r2SCAN meta-GGA gives In2 O8 Te1 Ti1 (P2) a net magnetic moment of 0.00 μB/atom.

r2SCAN meta-GGA predicts that CsBiTeO6 (P312) has a formation energy of -1.21 eV/atom.